Calculated properties

## VB [Pnma]
r2SCAN results
V 3d orbital occupancy per atom: 3.9
band center ε_3d − EF of occupied V states: -2.52 eV
B 2p orbital occupancy per atom: 2.6
band center ε_2p − EF of occupied B states: -4.55 eV

## tetragonal Nb2Ir2GaBi [I-42d]
r2SCAN results
computed energy band gap: 0.68 eV

## hexagonal Sc2CS [P63/mmc]
r2SCAN results
average Sc Bader charge: 1.78 e
average C Bader charge: -2.17 e
average S Bader charge: -1.39 e

## monoclinic CoGe13Si17P [Pm]
r2SCAN results
Co 3d orbital occupancy per atom: 7.9
band center ε_3d − EF of occupied Co states: -1.95 eV
Ge 4s orbital occupancy per atom: 1.3
band center ε_4s − EF of occupied Ge states: -9.45 eV
Ge 4p orbital occupancy per atom: 2.7
band center ε_4p − EF of occupied Ge states: -3.87 eV

## monoclinic Rb2Ce2USe6 [C2/m]
r2SCAN+rVV10 results
NN U–Se separation: 2.85 Å
NN Ce–Se separation: 2.97 Å
NN Rb–Se separation: 3.45 Å

## monoclinic CeNbO4I [C2/m]
r2SCAN results
O 2p orbital occupancy per atom: 4.7
band center ε_2p − EF of occupied O states: -3.89 eV
I 5p orbital occupancy per atom: 5.1
band center ε_5p − EF of occupied I states: -2.11 eV

## tetragonal Y2Ir4CuGe3 [P-4m2]
r2SCAN results
stiffness matrix element C11: 228 GPa
stiffness matrix element C12: 143 GPa
stiffness matrix element C13: 148 GPa
stiffness matrix element C33: 239 GPa
stiffness matrix element C44: 40.5 GPa
stiffness matrix element C66: 67.1 GPa

## RbPb2Br5 [I4/mcm]
r2SCAN shifted to the HSE06 gap+SOC results
ordinary index no at 589 nm (E ⊥ c): 2.39
refractive index nc at 589 nm: 2.30

## triclinic Sr6Co3ScO12 [P1]
r2SCAN+U results
V/N: 12.8 A^3/atom

## orthorhombic NbPdPt2 [Pmmn]
r2SCAN results
reflectance (λ = 450 nm): 57 %
reflectance (λ = 550 nm): 57 %
reflectance (λ = 633 nm): 57 %
reflectance (λ = 650 nm): 57 %

## LiCuO [I4/mmm]
r2SCAN results
Cu 3d orbital occupancy per atom: 9.6
band center ε_3d − E_VBM of occupied Cu states: -2.05 eV
O 2p orbital occupancy per atom: 5.3
band center ε_2p − E_VBM of occupied O states: -4.49 eV

## hexagonal Sr4Ta2O9 [P63/m]
GW (G0W0@r2SCAN) results
computed Eg (direct): 6.82 eV
Z factor at the valence band edge: 0.77
quasiparticle residue at the bottom of the conduction band: 0.83
computed energy gap including spin-orbit interaction: 6.70 eV
computed smallest direct gap including spin–orbit coupling (SOC): 6.79 eV
measured: Sr4Ta2O9 (cubic): band gap = 4.81 eV (powder)

## NdTe2Se [Cmcm]
r2SCAN+rVV10 results
Bader volume averaged over Nd sites: 19.9 Å3
Bader volume averaged over Te sites: 32.2 Å3
Bader volume averaged over Se sites: 31.8 Å3

## tetragonal CaAgGa2Al [I-4m2]
r2SCAN results
lightness in the CIE L*a*b* color space: 77
a*: 1
color parameter b*: -4
CIELAB chroma C*: 4

## hexagonal CsDyS2 [P63/mmc]
r2SCAN+rVV10 results
Pugh's ratio B/G: 1.68
longitudinal elastic wave velocity (vl): 4.06 km s⁻¹
shear sound velocity: 2.34 km s⁻¹
average elastic wave velocity vm: 2.60 km s⁻¹
θ_Debye: 254 K
minimal lattice thermal conductivity (k_min): 0.52 W m⁻¹ K⁻¹

## tetragonal Fr3Ca2I2Cl5 [I4/mmm]
r2SCAN+rVV10 results
V/N: 36.8 A^3/atom

## orthorhombic ZrNbW14 [Cmmm]
r2SCAN results
Bader volume averaged over Zr sites: 12.4 Å3
Bader volume averaged over Nb sites: 13.9 Å3
Bader volume averaged over W sites: 16.7 Å3

## orthorhombic CaYSn2 [Pmc21]
r2SCAN results
stiffness matrix element C44: 29.7 GPa
stiffness matrix element C55: 50.3 GPa
stiffness matrix element C66: 30.2 GPa

## monoclinic CaFe2Ge2 [C2/m]
r2SCAN results
Bader volume averaged over Ca sites: 13.2 Å3
Bader volume averaged over Fe sites: 14.3 Å3
Bader volume averaged over Ge sites: 22.0 Å3

## tetragonal Pd2InBi [P4/mmm]
r2SCAN results
imaginary part of the interband dielectric function at 0.5 eV: 36
imaginary part of the interband dielectric function at 0.75 eV: 29
imaginary part of the interband dielectric function at 1 eV: 19
imaginary part of the interband dielectric function at 1.25 eV: 23
imaginary part of the interband dielectric function at 1.5 eV: 25
imaginary part of the interband dielectric function at 2 eV: 26

## tetragonal PaPSe [I4/mmm]
r2SCAN results
V/N: 21.3 A^3/atom

## triclinic Ba9Ta2(N3)N9 [P-1]
r2SCAN results
ΔE(VB1–VB2): 0.00 eV

## tetragonal Y2MgNi4Sn3 [P-4m2]
r2SCAN results
average Y Bader charge: 1.72 e
average Mg Bader charge: 1.48 e
average Ni Bader charge: -0.91 e
average Sn Bader charge: -0.42 e

## monoclinic ZnTi5N6 [C2/m]
r2SCAN results
remark: metallic, and in good metals electrons carry most of the heat
Pugh's ratio B/G: 1.57
longitudinal elastic wave velocity (vl): 9.58 km s⁻¹
shear sound velocity: 5.63 km s⁻¹
average elastic wave velocity vm: 6.24 km s⁻¹
θ_Debye: 875 K
minimal lattice thermal conductivity (k_min): 2.6 W m⁻¹ K⁻¹